gaseous Mg(NH2)(OtBu), name: amido(tert-butoxo)magnesium / ωB97X-D3(BJ) / Mg–N distance 1.886 Å / Mg–O distance 1.767 Å / θ_N-Mg-O 180 deg
gaseous Mg(iPr-amd)⁺, singlet, cation of: (N,N'-diisopropylacetamidinato)magnesium / ωB97X-D3(BJ) / r(Mg-N) (center to ligand) 1.939 Å / bond angle ∠(N–Mg–N) 71 deg
gaseous Mg(NHMe)2⁻, doublet, anion of: bis(methylamido)magnesium / ωB97X-D3(BJ) / r(Mg-N) (center to ligand) 1.961 Å / bond angle ∠(N–Mg–N) 123 deg